In-Ga-O in the amorphous phase (In:Ga at. ratio 2:1), O atom (of those within 4 Å) whose 1s level changes most at an O vacancy (charge 0); LAK with a full core hole on r2SCAN geometries (remark: such values missed their lab check; a learned potential made the glass; some sites may ionize in a larger cell; some sites aren't minima in HSE06; some sites include a lasting rearrangement of the glass); shift of the onset of the O K-edge absorption (relative to the same atom without the defect, mean over 29 sites) -0.22 eV; shift of the onset of the O K-edge absorption (relative to the same atom without the defect, lowest of 29 sites) -0.86 eV; shift of the onset of the O K-edge absorption (relative to the same atom without the defect, highest of 29 sites) 0.60 eV; scatter (1σ) of the shift of the onset of the O K-edge absorption (over 29 sites) 0.39 eV; shift of the onset of the O K-edge absorption (relative to the same atom without the defect, mean over the 4 sites where it's bonded to 2 In and 1 Ga) -0.45 eV; shift of the onset of the O K-edge absorption (relative to the same atom without the defect, mean over the 6 sites where it's bonded to 2 In and 2 Ga) -0.13 eV
low-density amorphous structure of InGaZnO₄ at 5.53 grams per cubic centimetre, O atom (of those within 4 Å) whose 1s level changes most at an O vacancy (charge +2); r2SCAN with a full core hole (remark: such values missed their lab check; a learned potential made the glass; some sites include a lasting rearrangement of the glass); shift of the onset of the O K-edge absorption (relative to the same atom without the defect, mean over the 3 sites where it's bonded to 2 In, 1 Ga and 1 Zn) -0.27 eV; shift of the onset of the O K-edge absorption (relative to the same atom without the defect, mean over the 4 sites where it's bonded to 1 In, 1 Ga and 1 Zn) -0.19 eV; shift of the onset of the O K-edge absorption (relative to the same atom without the defect, mean over the 4 sites where it's bonded to 1 In, 1 Ga and 2 Zn) -0.14 eV; shift of the centroid of the O K-edge absorption (relative to the same atom without the defect, mean over 33 sites) -0.14 eV; shift of the centroid of the O K-edge absorption (relative to the same atom without the defect, lowest of 33 sites) -0.66 eV; shift of the centroid of the O K-edge absorption (relative to the same atom without the defect, highest of 33 sites) 0.56 eV
non-crystalline In–Ga–Zn oxide with [In]:[Ga]:[Zn] = 1:4:1, O atom (of a hydroxyl; neighbours Ga at 2.01 Å (which has 5 O), Ga at 2.12 Å (6 O), In at 2.26 Å (5 O); H at 0.989 Å; 0.99 Å from the defect) at interstitial H (charge +1; as a hydroxyl; nearest metals Ga at 2.4 Å, Ga at 2.5 Å, Ga at 2.6 Å, Ga at 2.6 Å and In at 2.7 Å); LAK with a full core hole on r2SCAN geometries (remark: such values missed their lab check; a learned potential made the glass); shift of the onset of the O K-edge absorption (relative to the same atom without the defect) 2.11 eV; shift of the centroid of the O K-edge absorption (relative to the same atom without the defect) 1.19 eV
amorphous Ga-Zn oxide (Ga:Zn = 2:1), O atom (neighbours Ga at 1.81 Å (which has 4 O), Zn at 1.90 Å (4 O), Zn at 1.90 Å (4 O); 3.13 Å from the defect) at an O vacancy (charge +2; the missing O was bonded to 2 Ga and 2 Zn; nearest metals Ga at 2.1 Å, Zn at 2.2 Å, Ga at 2.4 Å, Ga at 3.5 Å and Zn at 3.5 Å); LAK with a full core hole on r2SCAN geometries (remark: such values missed their lab check; a learned potential made the glass; includes a lasting rearrangement of the glass); shift of the onset of the O K-edge absorption (relative to the same atom without the defect) -0.61 eV; shift of the centroid of the O K-edge absorption (relative to the same atom without the defect) 0.17 eV